Calculated properties

hydroxylated α-cristobalite SiO2(101) (single silanols, 4.9 OH/nm²), reaction O-Si(SiCl3)Cl2* + Me2NNH2 → O-Si(SiCl3)Cl(NHNMe2)* + HCl (co-reactant's ligand exchange; following O-H* + Si2Cl6 → O-Si(SiCl3)Cl2* + HCl; the grafted Si is bonded to one O of the surface; SiCl3 = trichlorosilyl), A_cell = 1.63 nm²; r²SCAN+rVV10; length of the new Si-N bond in the product 1.72 Å; length of the new H-O bond in the product 0.99 Å
β-Si3N4(0001) (NH2: 6.0/nm², NH: 6.0/nm²), reaction N-SiH2(NH2)* + NH3 → N-SiH(NH2)2* + H2 (co-reactant's ligand exchange; following N-H* + SiH2(NEt2)2 → N-SiH2(NEt2)* + HNEt2 and then N-SiH2(NEt2)* + NH3 → N-SiH2(NH2)* + HNEt2; the grafted Si is bonded to one NH of the surface), A_cell = 1.50 nm²; r²SCAN+rVV10; length of the new Si-N bond in the product 1.73 Å; length of the new H-N bond in the product 1.01 Å